Calculated properties

Q: What does HSE06-D3(BJ)//r2SCAN+rVV10 with a ωB97M-V cluster correction give for the reaction N-H* + In(NMe2)3 → N-In(NMe2)2* + HNMe2 (first ligand exchange) on β-Si3N4(0001) surface with 6.0 NH2/nm² and 6.0 NH/nm² (1.50 nm² cell) (remark: r2SCAN+rVV10 missed its lab check on barriers)?
A: The E_act (adsorbed reactants → TS) is 0.64 eV, the ΔETS (vs. separated reactants) is -0.89 eV, the Ea,rev (from adsorbed products) is 1.04 eV and the overall activation energy (maximum energy increase from any state to any later state, including desorption) is 0.64 eV.

Task: estimate the rev-vdW-DF2//r2SCAN+rVV10 result for the reaction O-H* + ZrBr4 → O-ZrBr3* + HBr (first ligand exchange) on hydroxylated monoclinic ZrO2(-111), with 4.5 bridging OH per nm² (1.33 nm² cell) (remark: r2SCAN+rVV10 missed its lab check on barriers).
Answer: barrier height referenced to the adsorbed state 0.70 eV, energy of the transition state above the separated reactants -1.90 eV, Ea,rev (from an intermediate) 0.90 eV and overall activation energy, largest rise from any state to a later one, with desorption included 1.19 eV